Task: estimate the r²SCAN result for orthorhombic BeZn2SSe2 (Imm2).
Answer: computed VBM–CBM gap 2.65 eV

Task: estimate the GGA-PBEsol result for cubic MgLaCu2 (Fm-3m).
Answer: E_form -0.11 eV atom⁻¹

Task: estimate the WC result for trigonal In2AlAs2Sb (P-3m1) ((0001) in-plane biaxial strain of -1.5%).
Answer: computed VBM–CBM gap 0.00 eV

Q: What does LDA give for cubic ordered Ga0.25Al0.75P (P-43m)?
A: The average electron effective mass is 0.45 m_0.

Q: What does GW (G0W0 from PBEsol) give for Mg2SnCdSe4 (C2/m) (-1.5% biaxial strain in the (010) plane)?
A: The computed VBM–CBM gap is 0.77 eV.

Task: estimate the GGA-PBEsol result for tetragonal Cr4Ru (I4/m).
Answer: E_form 0.07 eV atom⁻¹

Task: estimate the HSE result for Sc4NiPd2Zn (R-3m).
Answer: E_form -0.74 eV atom⁻¹

Task: estimate the GGA-PBEsol result for cubic Li3Sn (Fm-3m).
Answer: electronic DOS in a window of about ±0.2 eV centered on the Fermi energy 0.322 states/eV per atom, mean magnitude of the group velocity on the Fermi surface 8.212 10⁵ m/s, G_Hill 21.18 GPa, Hill Young's modulus EH 51.67 GPa, C11 42.04 GPa and C12 25.05 GPa

Task: estimate the BEEF-vdW result for CO2-III (Cmce) (at p = 6 GPa).
Answer: softest optical mode frequency at q = 0 (negative if unstable) 92.80 cm^-1

Task: estimate the rev-vdW-DF2 result for monoclinic MoZrTiSe6 (Cm).
Answer: cell volume per atom 21.8 Å³ per atom

Q: What does MACE-MPA-0 (machine-learned potential) give for monoclinic Hf4TiVN4 (Cm)?
A: The E_form is -1.44 eV atom⁻¹.

Q: What does HSE06+D3 give for monoclinic Ge2H4O2SSe (Pc)?
A: The average electron effective mass is 0.71 m_0.